* layered hexagonal ZnS doped with 50 cat% Mg, held flat, stress-free, one quasi-random Zn24Mg24S48 cell: LDA (remark: not checked against measurements) energy relative to the wurtzite phase 188.7 meV per formula unit
* monoclinic HfO2 in P21/c, Nb on Hf's site next to a vacancy of Hf, charge -3, atom: Nb with 7 O at 1.81 to 2.40 Å, part of the defect: r2SCAN Bader charge of Nb (ground state) 2.78 e
* gaseous Ca(OH), name: hydroxocalcium: binary-encounter-Bethe (BEB) theory on G0W0 levels//ωB97X-D3(BJ) (remark: not checked against measurements) total electron-impact ionization cross section at 8 eV 1.48 Å², total electron-impact ionization cross section at 10 eV 2.42 Å², total electron-impact ionization cross section at 12 eV 3.34 Å², total electron-impact ionization cross section at 15 eV 4.39 Å², total electron-impact ionization cross section at 20 eV 5.59 Å², total electron-impact ionization cross section at 30 eV 6.62 Å²
* Si0.5Ge0.5(100)(2×1) with two H per dimer (one on each atom), etch step (*Ge)2(*SiH)Ge• + C2F6(g) → (*Ge)2(*SiH)GeF + CF3(CF2)(g) (the dangling bond taking F from C2F6), 1.22 nm² cell: r2SCAN+rVV10 (remark: not checked against measurements; one random arrangement of the alloy) adsorption energy before reaction (negative if bound) -0.24 eV, reaction energy (from the separated reactants to the separated products) 0.47 eV, reaction energy (from the separated reactants to the adsorbed products, before desorption) 0.18 eV, desorption energy of the gaseous product 0.29 eV